Simulation summary

Crystal, Symmetry, Method, Lowest optical phonon frequency at Γ (imaginary shown as negative) [cm-1]
tetragonal Pd4CoNi4, I4/mmm, EAM (force field), 99.70